First-principles data

HfWO4 (P4/mmm)
functional: rSCAN
electronic DOS in a window of about ±0.2 eV centered on the Fermi energy: 0.630 states/eV per atom

Au1 Mn2 Ni1 O4 (Pmmm)
functional: PBEsol
electronic DOS in a window of about ±0.2 eV centered on the Fermi energy: 0.467 states/eV per atom
spin polarization near the Fermi level: 15.75 %
max. atomic spin moment m_s: 3.825 μ_B

B1 Li1 O1 Te1 (Pmm2)
functional: PBEsol
electronic DOS in a window of about ±0.2 eV centered on the Fermi energy: 0.212 states/eV per atom
⟨v_F⟩: 8.220 10⁵ m/s

Ge1 Si1 Ti2 (P2/m), ε_biax = +1.5% in the (001) plane
functional: WC
electronic DOS in a window of about ±0.2 eV centered on the Fermi energy: 0.567 states/eV per atom

ZrCo2 (Fd-3m)
functional: PBEsol
electronic DOS in a window of about ±0.2 eV centered on the Fermi energy: 1.230 states/eV per atom

rocksalt zirconium nitride (Fm-3m)
functional: rSCAN
electronic DOS in a window of about ±0.2 eV centered on the Fermi energy: 0.325 states/eV per atom
⟨v_F⟩: 10.43 10⁵ m/s

Nb1 W3 (P4/mmm), [100]–[001] shear strain: +1.5%
functional: PBEsol
electronic DOS in a window of about ±0.2 eV centered on the Fermi energy: 0.380 states/eV per atom
⟨v_F⟩: 8.010 10⁵ m/s
total energy per atom referenced to zero strain: 1.469 meV/atom
shear stress: 1.922 GPa

cupric oxide (CuO) (P4_2/mmc), ε_biax = +1.6% in the (001) plane
functional: PBE+D3
electronic DOS in a window of about ±0.2 eV centered on the Fermi energy: 0.544 states/eV per atom
⟨v_F⟩: 3.039 10⁵ m/s

Al2 C1 Ge1 Zn1 (P3m1)
functional: PBE
electronic DOS in a window of about ±0.2 eV centered on the Fermi energy: 0.405 states/eV per atom

MnRhGe (P-62m), -3% uniaxial strain along [1-100]
functional: PBEsol
electronic DOS in a window of about ±0.2 eV centered on the Fermi energy: 0.513 states/eV per atom
spin polarization near the Fermi level: -32.33 %
max. atomic spin moment m_s: 3.464 μ_B
total energy per atom referenced to zero strain: 5.798 meV/atom
uniaxial tensile stress (negative in compression): -4.151 GPa

Ag1 Cu2 Zr1 (Fm-3m)
functional: PBE+SOC
electronic DOS in a window of about ±0.2 eV centered on the Fermi energy: 0.757 states/eV per atom
⟨v_F⟩: 3.967 10⁵ m/s

SiSn (Pmma), +1.5% biaxial strain in the (001) plane
functional: PBE
remark: doubtful
electronic DOS in a window of about ±0.2 eV centered on the Fermi energy: 0.061 states/eV per atom